Q: What does LAK give for a Zr substitutional on Fe in a sheet of FeCl₃ (1-in-8 replacement) (remark: doubtful: the moment doesn't fit the electron count, so bands are partly filled on this k-mesh)?
A: The total spin magnetic moment of the cell is 5.004 Bohr magnetons and the max. atomic spin moment m_s is 4.021 Bohr magnetons.

Q: What does PBE give for a neutral As vacancy defect (site 2 of 3) in ordered Ga₀.₂₅Al₀.₇₅P₀.₂₅As₀.₇₅ [R3m, No. 160] (32-atom simulation cell)?
A: The computed largest gap near E_F is 0.370 eV and the computed energy of the lowest unoccupied state relative to the highest occupied state is 0.000 eV.

Q: What does r2SCAN+SOC give for a thin film exposing the (100) face of IrO₂ (thickness of about 11 Å, with substitution of the outermost O by Se)?
A: The work function is 5.15 eV.

Task: estimate the LDA result for the (100) face of Pt2Mo-type Ni₂V (6.3 Å thin film).
Answer: work function 4.58 eV